Calculated properties

A surface Ti atom (bonded to 5 N, and to B of the adsorbate; 0.1 Å below the adsorbate-free surface's top heavy atom) beside the adsorbed product of the step BCl3 → BCl2* + Cl* on bare TiN(100) (coverage 0.86 per nm²) was studied in r2SCAN ΔSCF on r2SCAN+rVV10 geometries (remark: its lab check passed, but had no case like this; the product may have lower forms), where its Ti 2p3/2 core-level shift with respect to the substrate line equals -0.05 eV, its initial-state component of the Ti 2p3/2 binding energy shift with respect to the substrate line equals -0.22 eV and its screening component of the substrate-referenced titanium 2p3/2 binding-energy shift equals 0.17 eV.
One N2 molecule in amorphous Zr2Al2O7 (at one cell's bottleneck, in a ring of 3 Al, 2 Zr and 5 O atoms, centred 1.27 Å from the nearest atom of the undisturbed glass, closest contact N to O 2.07 Å) was studied in r2SCAN on r2SCAN+rVV10 geometries (remark: not checked against measurements; a learned potential made the glass; bonds of the glass change; for the intact gas, which may also react with the glass; the gas is partly an ion, which semilocal DFT favours; one of the path's saddles is unconfirmed, so the barrier may be too low; a lower path may be missing), where its E_TS − E_gas for permeation (TS: highest point of the easiest path through the glass, gas: free-gas reference state) equals 5.34 eV and its migration energy E_m (deepest site to the peak of the lowest-barrier path across the glass) equals 2.38 eV.
Within r2SCAN meta-GGA, cleavage along the (10-10) plane of Si (P63/mmc, no. 194) (hexagonal-diamond structure, d = 2.21 Å between the planes either side of the cut) is found to have a rigid decohesion energy at an opening of 1.4 Å of 2.525 J m⁻², a rigid decohesion energy at an opening of 1.9 Å of 2.883 J m⁻², a rigid decohesion energy at an opening of 2.6 Å of 3.027 J m⁻², a rigid decohesion energy at an opening of 3.6 Å of 3.076 J m⁻² and an unrelaxed W_sep at large separation of 3.088 J m⁻².
Within HSE06 ΔSCF on r2SCAN+rVV10 geometries, a C atom (in C5H5Mg; bonded to H, 2 C and Mg; one of 5 alike) of the adsorbed product of the step MgCp2 → Mg(C5H5)* + C5H5* on clean Ge(100)-p(2×2) with buckled dimers (adsorbed at an areal density of 0.78/nm²) (remark: its lab check passed, but had no case like this; the product may have lower forms) is found to have a C 1s core-level binding energy (CLBE, from the surface's pre-adsorption vacuum level, aligned to one measured peak) of 288.99 eV.
cadmium-doped germanium (Fd-3m) with a substitutional dopant concentration of 3.4×10²⁰ cm⁻³ (0.781 at.%) (periodic array of neutral dopants, at the undoped r2SCAN lattice, conduction band edge taken at L) was studied in r2SCAN meta-GGA (remark: the same calculation in HSE06 missed its lab check), where its spin-orbit correction to the optical mass of the rigid-band host at equal hole concentration equals 14 %.
Within optB88-vdW//rev-vdW-DF2, N2 adsorbed on the Rh(111) surface precovered with 3.0 × 10^14 PF3/cm² (1.01 nm² surface supercell) (remark: the same calculation in rev-vdW-DF2 missed its lab check on clean surfaces) is found to have an energy of adsorption (negative = exothermic) of -0.68 eV and a change in E_ads with respect to the pristine surface (positive = less strongly bound) of -0.05 eV.
the gas-phase reaction AlMeCl2(NH3) → AlMeCl2 + NH3 was studied in a collision-limit estimate on PBE0-D3(BJ) (remark: not checked against measurements), where its log10 of the upper limit to the high-pressure-limit rate constant (s⁻¹) at 200 °C equals 2.9, its log10 of the upper limit to the high-pressure-limit rate constant (s⁻¹) at 300 °C equals 5.4 and its log10 of the upper limit to the high-pressure-limit rate constant (s⁻¹) at 400 °C equals 7.2.
Within HSE06 hybrid DFT, the H interstitial next to a substitutional Li impurity at the Ga site in beta-Ga2O3 (Ga sublattice position coordinated by 4 O atoms, mean separation 1.84 Å, total spin magnetization 1 μB (charge state +2), 2 μB (charge state +1)) (remark: the same atoms are lower as another defect) is found to have a charge-state transition level (+2/+1) referenced to the VBM of 0.63 eV and a charge-state transition level (+2/+1) under the CBM of 3.58 eV.
Within r2SCAN+rVV10, the reaction Si-H + HCl → Si-Cl + H2 of one molecule with one Si-H bond in hydrogenated amorphous silicon carbon nitride (SiCN:H) with 21 at.% H (model composition Si46N32C26H28) (at one 1.5 Å bond picked as typical, with the attacked Si bonded to H at 1.50, C at 1.78, C at 1.82 and C at 1.97 Å, and the leaving H to 1 Si, before the molecule comes) (remark: the glass is a bond-switching model) is found to have a Bader charge on the attacked Si atom of 2.76 e and a partial charge (Bader) on the leaving H of -0.67 e.
a polar Pca2_1 HfO2(111) slab between the (0001) faces of two ruthenium electrodes shorted together (6 cation planes thick, hcp Ru strained to fit the film, abrupt single-domain model, polarization counted from cubic fluorite, polarized from bottom to top, with one O vacancy just above cation plane 4 from the bottom (by its place in the cubic fluorite), on a site that is threefold in the bulk, one per 45 Å², neutral cell) was studied in LDA on r2SCAN+rVV10 geometries (remark: not checked against measurements; the defect may be spread over several sites; includes a change in the film far from the defect), where its vacancy formation energy E_f (O2 reference at 0 K, no correction) equals 6.40 eV.
the second transition state in the aqueous cleavage of the In-N bond of In(NH2)2(NH3)-NHIn(NH2)2(NH3) (a cluster model of InN) by HF (3 further explicit waters, etchant at 1 mol/L, a path on which the metal first binds the new group; at this point: In-N breaks) was studied in B3LYP-D4/C-PCM, where its In(central)–N(leaving) bond length equals 3.099 Å and its magnitude of the imaginary frequency ν‡ equals 134 cm-1.
Within HSE06-D3(BJ)//r2SCAN+rVV10, the reaction O-H* + O-SiH2(NEt2)* → (O)2SiH2* + HNEt2 (later ligand exchange; following O-H* + SiH2(NEt2)2 → O-SiH2(NEt2)* + HNEt2; the grafted Si is bonded to one O of the surface) on α-cristobalite SiO2(101) with 4.9 single silanols per nm² (1.63 nm² cell) is found to have a calculated thin-slab band gap including surface states before the reaction of 6.03 eV, a highest occupied level of the slab relative to the vacuum level before the reaction of -6.90 eV, a vacuum-aligned lowest empty level of the slab before the surface reaction of -0.88 eV, a calculated E_gap (thin slab, incl. surface states, after reaction, any gas product removed) of 7.49 eV, a top of the slab's occupied states referenced to vacuum after the step once any gaseous product has left of -8.78 eV and a lowest unoccupied energy level of the product slab with respect to vacuum, without any gaseous by-product of -1.29 eV.
Si–O bond cleavage in Si(OSiH3)F2-OSiH3 (a cluster model of SiO2) by HF2⁻ in aqueous solution (etchant 1 mol dm⁻³, 1 additional explicit solvent water, associative mechanism) was studied in DLPNO-CCSD(T)/CBS//B3LYP-D4 plus ωB97M-V/SMD solvation (remark: this method missed its lab check; the change with temperature is unreliable; with so few waters the barrier may be far off), where its log10(k_Eyring/s⁻¹) per bond at 80 °C with 1 mol/L etchant equals 3.9.
the reaction NO* → N* + O* on Si/Ti-terminated C54-TiSi2(131) (axes a < b < c) was studied in harmonic transition-state theory on r2SCAN+rVV10//rev-vdW-DF2 (remark: the same calculation in rev-vdW-DF2 missed its lab check on barriers), where its log10 of the forward rate constant in s⁻¹ at 200 °C equals 8.4, its log10 of the forward rate constant in s⁻¹ at 300 °C equals 9.2, its log10 of the forward rate constant in s⁻¹ at 400 °C equals 9.8 and its common logarithm of the rate constant of the back reaction in s⁻¹ per site, at 300 °C and unit coverages equals -20.5.
Within DD-PBE0 on HSE06 geometries, a substitutional Zr impurity at the Hf site next to a substitutional Mg impurity at the Hf site in monoclinic HfO2 (charge -1, spin 1/2, about C1 symmetry, nucleus: O with 3 Hf at 2.04 to 2.18 Å, 2.71 Å from the atom with the most spin) (remark: this charge is never the stable one; the sign means little, as η is near 1) is found to have a ¹⁷O C_Q of 1.31 MHz.
Within PBEsol ΔSCF on r2SCAN+rVV10 geometries, a C atom (bonded to 3 H and C; one of 2 alike) of intact adsorbed iPrOH on hydroxylated wurtzite ZnO(0001) (5.6 bridging OH/nm²) (adsorbed at an areal density of 0.92/nm²) (remark: not checked against measurements; the slab has an unscreened polarization field; at best metastable, as a reacted form is lower; a bond of the surface opens) is found to have a carbon 1s binding-energy shift relative to gas-phase (CH3)2CHOH C bonded to 3 H and C, averaged over 2 such atoms of -1.89 eV.
the gas-phase silylation Ni(EtCp)2 + SiH4 → Ni(EtCp)(SiH3) + EtCpH (EtCpH: 1-ethylcyclopentadiene) was studied in ωB97X-D3(BJ), where its ΔS_rxn at 298 K and 1 bar equals 54.8 J/(mol K) and its ΔZPE of reaction equals 7.3 kJ mol⁻¹.
Within HISS, a Ge dangling bond (backed by two Ge and one O) near the interface of Al2O3 on Ge(001) (0.9 Å into the Ge from interface 1, the upper (001) face of Ge against Al2O3, total charge 0, reaction: Ge• + HF → Ge-F + H) (remark: one path at one site in one model; the released atom ends up bonded, not free; not checked against measurements) is found to have a saddle-point energy relative to the neutral dangling bond and HF at infinite separation of 0.72 eV.
InAs:Hg (F-43m, N_Hg = 2.8×10²⁰ cm⁻³, 1.56% of In sites) (periodic dopant array, charge state q = 0, cell fixed to the undoped r2SCAN+rVV10 lattice, no SOC) was studied in r2SCAN meta-GGA (remark: not checked against measurements), where its free-hole density normalized to the dopant density (p/N_dop) equals 1.
a V_O + NH complex near the a-Al2O3/a-InGaZnO4 interface (in the amorphous InGaZnO4, 0.2 Å away from interface 1) was studied in HISS (remark: one site in one model; the passivant doesn't stay bonded at the defect; the defect moves or rebonds away from this site; includes a wider rearrangement of the stack; an unsure charge correction; the same calculation in HSE06 missed its lab check), where its (+5/+3) charge transition level above the VBM of amorphous InGaZnO4 equals 2.05 eV and its (+3/0) charge transition level above the VBM of amorphous InGaZnO4 equals 2.38 eV.
Within a mean-field microkinetic model on optB88-vdW//rev-vdW-DF2 (worse than guessing on published processes), thermal atomic layer deposition of ruthenium on Ru(10-11) from ruthenium acetylacetonate (Ru(acac)3) and H2 (doses: 10 Pa for 2 s then 100 Pa for 10 s, with 5 s purges, acac: acetylacetonate) (remark: this model missed its lab check; the precursor already loosens a ligand as it lands; the model has no sink for the precursor's carbon, so any that stays limits growth; self-limited growth, with solid C favoured) is found to have a net areal density of Ru atoms added per cycle at 400 °C of 0.28 atoms/nm².
Within DD-r2SCAN + one-dimensional multiphonon theory with HSE06 coupling, Tc on In's site in bixbyite In2O3 (Ia-3) (on the In site with 6 O neighbours at a mean 2.19 Å, net spin 1 μB at charge +3 and 2 μB at charge +2) (remark: from an extrapolated curve; other routes probably dominate; depends on where the coupling is taken; such values missed their lab check badly, and real capture can be far faster) is found to have an electron capture cross-section σ_n at 300 K via direct multiphonon emission, defect charge q = +3 before capture of 4.8e-20 cm².
Within DFT (PBEsol), an Au monomer on bare InP(110) (remark: the same calculation in r2SCAN+rVV10 missed its lab check on barriers; the program warned about an electronic state) is found to have an adatom migration barrier for hopping in the most favourable direction of 0.078 eV and an activation energy for surface diffusion by hopping, second-lowest-barrier direction of 0.831 eV.
Within r2SCAN molecular dynamics, the recoil ejection of Br from the surface of β-Si3N4(0001) with 6.0 NH2 and 6.0 NH per nm², then modified (NH2 replaced by Br: 0.7 per nm²) (Br coordinated to 1 Si of the surface and sitting 0.28 Å below the top atom, one run after a 6.064 eV kick straight out along the normal, lateral cell area 1.50 nm², 0 K) is found to have a potential energy change at 14.8 fs of 0.67 eV, a potential energy change at 28.3 fs of 1.45 eV, a potential energy change at 44.8 fs of 2.14 eV, a potential energy change at 61.3 fs of 2.53 eV and a potential energy change at 79.3 fs of 2.82 eV.